Simulation summary

Within DFT (r2SCAN), HfO2 with the monoclinic P21/c structure, Ni acceptors on 6.25% of the cation sublattice, O-site vacancies (3.12%) providing charge compensation (stress-free, one quasi-random Hf30Ni2O62 cell) is found to have a mean static dielectric constant at fixed strain of 16.9, a lowest eigenvalue of the clamped static dielectric tensor of 14.3, an ε2^S (static, ε1^S ≤ ε2^S ≤ ε3^S, principal values) of 17.6 and a highest principal static k value at fixed strain of 18.8.

Within hybrid DFT (HSE06), HfO2 with the monoclinic P21/c structure, Er acceptors on 12.5% of the cation sublattice, O-site vacancies (3.12%) providing charge compensation (stress-free, one quasi-random Hf28Er4O62 cell) is found to have a mean static dielectric constant at fixed strain of 16.7, a lowest eigenvalue of the clamped static dielectric tensor of 14.7, an ε2^S (static, ε1^S ≤ ε2^S ≤ ε3^S, principal values) of 17.0 and a highest principal static k value at fixed strain of 18.5.

monoclinic (P21/c) ZrO2 with Gd on 6.25% of the cation sites, Ga on 6.25% of the cation sites and compensating vacancies on 3.12% of the O sites (stress-free, one quasi-random Zr28Gd2Ga2O62 cell) was studied in DFT (PBEsol), where its mean static dielectric constant at fixed strain equals 20.6, its lowest eigenvalue of the clamped static dielectric tensor equals 17.7, its ε2^S (static, ε1^S ≤ ε2^S ≤ ε3^S, principal values) equals 21.6 and its highest principal static k value at fixed strain equals 22.6.

cation–anion codoped Pca2₁ Hf0.5Zr0.5O2 (Nb on 12.5% of cation sites, N on 6.25% of anion sites) (stress-free, one quasi-random Hf14Zr14Nb4O60N4 cell) was studied in DFT (r2SCAN), where its mean static dielectric constant at fixed strain equals 26.4, its εaa(0) at fixed strain, a being the long axis equals 22.2, its static relative permittivity εr along the b axis at constant strain equals 28.4 and its static dielectric constant along the polar c axis at fixed strain equals 28.7.

CaZrO3 in its perovskite form ((001) film at -2% biaxial strain, space group P21/m, pseudocubic axes a ≤ b, single domain at 0 K and fixed strain) was studied in DFT (PBEsol) (remark: not checked against measurements), where its average total (electronic + ionic) dielectric constant equals 36.9, its zero-frequency dielectric constant for E ⊥ film plane equals 39.8, its static dielectric tensor component εaa equals 24.3, its εb(0) equals 46.6 and its static k value in the c direction equals 39.8.

Hf0.5Zr0.5O2 with the monoclinic P21/c structure, Gd acceptors on 6.25% of the cation sublattice, O-site vacancies (1.56%) providing charge compensation (clamped to the polar phase's (001) plane at -2% biaxial strain, in its own lowest orientation, one quasi-random Hf15Zr15Gd2O63 cell) was studied in DFT (PBEsol) (remark: not checked against measurements), where its mean static dielectric constant at fixed strain equals 18.2, its clamped out-of-plane static dielectric constant with the long axis normal to the film and the 2-fold axis in-plane equals 15.9, its one third of the trace of the optical dielectric tensor equals 5.08, its lowest eigenvalue of the clamped static dielectric tensor equals 15.6, its ε2^S (static, ε1^S ≤ ε2^S ≤ ε3^S, principal values) equals 19.1 and its highest principal static k value at fixed strain equals 20.0.

Within r²SCAN+rVV10, orthorhombic Pca2₁ Hf0.5Zr0.5O2 ((011) film at 0% biaxial strain, one quasi-random Hf16Zr16O64 cell) (remark: not checked against measurements) is found to have a mean static dielectric constant at fixed strain of 22.9, a static relative permittivity εr along the film normal at constant strain of 24.3, a one third of the trace of the optical dielectric tensor of 4.90, an εaa(0) at fixed strain, a being the long axis of 20.1, a static relative permittivity εr along the b axis at constant strain of 24.8 and a static dielectric constant along the polar c axis at fixed strain of 23.8.

Within DFT-LDA, Ca-doped Sr4Ti3O10 (Ruddlesden-Popper phase, 4 Sr replaced per 2 formula units) (lowest arrangement found, stress-free, space group Aea2, the ideal Ruddlesden-Popper cell's axes a ≤ b, single domain at 0 K and fixed strain) (remark: the same calculation in r2SCAN+rVV10 missed its lab check; the Ruddlesden-Popper cell can't hold tilts that may lower it; the cell is polar, so this may be a frozen ferroelectric's response) is found to have an average total (electronic + ionic) dielectric constant of 71.9, a static dielectric tensor component εaa of 90.5, an εb(0) of 90.5 and a static k value in the c direction of 34.6.